Simulation summary

Cs2Cu3F12Ir (space group #166) was studied in r2SCAN, where its Ir spin moment magnitude (with SOC) equals 0.02 Bohr magnetons and its spin contribution to the total magnetic moment with SOC equals 0.23 μB per formula unit.
Iridium-193 Mössbauer spectra of CGe2Ir2La2 (space group #12) was studied in r2SCAN, where its Ir quadrupole splitting equals -0.93 mm/s, its electric field gradient Vzz at Ir equals -5.59 ×10²¹ V/m² and its EFG asymmetry (Ir) equals 0.68.